We ran PBEsol + defect scattering theory on a Nb_Al center in cubic Nb3Al (space group Pm-3n) (remark: not checked against measurements; the lattice has imaginary phonons in one or more functionals) and found that its dilute-limit defect resistivity per at.% is 17.7 μΩ cm per at.%. When the reaction Mo(C6H6)2 → Mo(C6H6)* + C6H6 on amorphous Si3N4 with 4.3 NH2 and 4.3 NH per nm² (1.16 nm² cell) is calculated with rev-vdW-DF2//r2SCAN+rVV10 (remark: r2SCAN+rVV10 missed its lab check on barriers; a lower path may exist; a structure isn't fully relaxed; its edge-sharing tetrahedra may be unusually reactive; one patch of a glass that a learned potential made; the saddle may be that of another motion; the slab has a lower form), the ΔE‡ relative to the separated reactants is 1.36 eV. When a C atom (in C2H5; bonded to 2 H and C, and to 3 Co of the surface) of reacted GaEt3 (split into C4H10Ga (on Co) and C2H5 (on Co)) on bare (0001)-oriented cobalt surface (coverage 1.19 per nm²) is calculated with RPBE ΔSCF on r2SCAN+rVV10 geometries (remark: its lab check passed, but had no case like this; other products may be lower), the carbon 1s electron binding energy below the Fermi level after calibration against a single experimental peak is 284.03 eV. When dissociative electron ionisation of an isolated BH2(NH2) molecule into BH(NH2)⁺, atomic hydrogen and 2 outgoing electrons is calculated with ωB97M-V//ωB97X-D3(BJ) (remark: not checked against measurements), the reaction threshold energy from thermochemistry at 0 K is 11.34 eV.